| Compound | Symmetry | System | Theory | Remark | Result |
|---|---|---|---|---|---|
| rhombohedral ordered AlAs0.5Sb0.5 | R3m | biaxially strained by +2.4% in the (10-10) plane | MACE-MPA-0+D3(BJ) (machine-learned potential) | - | strain energy 10.36 meV atom⁻¹; average in-plane stress (tensile positive) 2.644 GPa |
| BAs | P-6m2 | - | MACE-MPA-0 (machine-learned potential) | doubtful: it includes the strain energy of another functional's geometry | ΔEf 0.4 eV/atom |
| CrWCN | P3m1 | - | GGA-PBEsol | - | product of resistivity and electron mean free path in the ab plane 9.538 10⁻¹⁶ Ω m²; ρ0λ along c 7.818 10⁻¹⁶ Ω m² |
| trigonal GaAl5N3As3 | P3m1 | - | MACE-MPA-0 (machine-learned potential) | - | ΔEf -0.6 eV/atom |